| Formula | Symmetry | Functional | Result |
|---|---|---|---|
| C26H34Cl4NOPPd | P1 | r2SCAN+rVV10 | Vzz at the N nucleus 3.83 ×10²¹ V/m²; N quadrupolar asymmetry parameter ηQ 0.30; absolute value of the nuclear quadrupole coupling constant of nitrogen 1.89 MHz; highest N NQR frequency 1.56 MHz; Vzz at the P nucleus 4.61 ×10²¹ V/m²; P quadrupolar asymmetry parameter ηQ 0.98 |
| NaLiBaGeS₄ | I-4 | r²SCAN | Vzz at the Ge nucleus 0.86 ×10²¹ V/m²; Ge quadrupolar asymmetry parameter ηQ 0.00; absolute value of the nuclear quadrupole coupling constant of germanium 4.06 MHz; highest Ge NQR frequency 0.677 MHz; Vzz at the S nucleus 14.1 ×10²¹ V/m²; S quadrupolar asymmetry parameter ηQ 0.09 |